DFT results

r²SCAN gives cubic Rh2MnV (Fm-3m, no. 225) a ρ of 9.34 g/cm3, a crystal binding energy relative to isolated atoms of 5.12 eV per atom and a density of states at the Fermi level of 0.715 per eV per atom.

r²SCAN predicts that trigonal Nb6Al3O11 (P-3m1, no. 164) has an occupied O p-band center of -7.39 eV.